Compound; Symmetry; Functional; Theoretical E_gap [eV]
NaPb2AlF8 (sodium lead aluminum fluoride); P-1; r²SCAN; 5.18